Y2NaRbTe4 (R-3m)
functional: HSE06
theoretical band-gap energy: 1.98 eV

Sn16ICl8F55 (Pm)
functional: r2SCAN+rVV10
shear modulus μ: 23 GPa
E-modulus: 56 GPa

NpKO3 (Pm-3m)
functional: PBE
cell volume per atom: 15.9 Å³/atom

In15Nb2S3 (P-6m2)
functional: r2SCAN
net spin moment: 0.00 μB per atom